{"compound": "Cu", "space_group": "Fm-3m", "system": "pair of substitutional Ni and Cl atoms on the Cu sublattice, separated by 4.41 Å, their lattice sites by 4.37 Å, 2 host atoms adjacent to both, 108-site supercell", "method": "r²SCAN", "relaxation volume change ΔV_rel on pairing [Å^3]": 0.0, "maximum host-atom displacement [Å]": 0.10, "QTAIM atomic charge q(Ni) [e]": -0.06, "closest Ni-Cu contact [Å]": 2.48, "distance of the nickel atom from its nominal lattice position [Å]": 0.01, "QTAIM atomic charge q(Cl) [e]": -0.61}
{"compound": "Mo", "space_group": "Im-3m", "system": "complex of substitutional Si_Mo with off-centre F_Mo, separated by 4.64 Å, their lattice sites by 4.46 Å, 1 host atom adjacent to both, 5 Mo around F, 108-site supercell", "method": "r²SCAN", "relaxation volume change ΔV_rel on pairing [Å^3]": -0.3, "maximum host-atom displacement [Å]": 0.07, "QTAIM atomic charge q(Si) [e]": -0.52, "closest Si-Mo contact [Å]": 2.70, "distance of the silicon atom from its nominal lattice position [Å]": 0.01, "QTAIM atomic charge q(F) [e]": -0.79}
{"compound": "Ru", "space_group": "P63/mmc", "system": "N_i–P_Ru defect pair, 96-atom host supercell, defects separated by 1.67 Å, no host atom adjacent to both, 3 ruthenium atoms next to the nitrogen", "method": "r²SCAN", "relaxation volume change ΔV_rel on pairing [Å^3]": 0.0, "maximum host-atom displacement [Å]": 0.10, "QTAIM atomic charge q(N) [e]": -1.39, "closest N-Ru contact [Å]": 1.95, "QTAIM atomic charge q(P) [e]": 0.66, "closest P-Ru contact [Å]": 2.27}
{"compound": "Co", "space_group": "Fm-3m", "system": "C-H interstitial pair, 108-site supercell, C–H distance 4.31 Å, no shared host neighbors, C coordinated by 6 Co and H by 6 Co", "method": "r²SCAN", "relaxation volume change ΔV_rel on pairing [Å^3]": 0.0, "maximum host-atom displacement [Å]": 0.11, "QTAIM atomic charge q(C) [e]": -0.96, "closest C-Co contact [Å]": 1.86, "QTAIM atomic charge q(H) [e]": -0.33, "closest H-Co contact [Å]": 1.79}